{"compound": "CsMg(NH)(NH₂)", "space_group": "Pnma", "method": "r²SCAN shifted to the HSE06 gap", "refractive index at 589 nm (along a)": 1.78, "refractive index at 589 nm (along b)": 1.79, "refractive index at 589 nm (along c)": 1.84}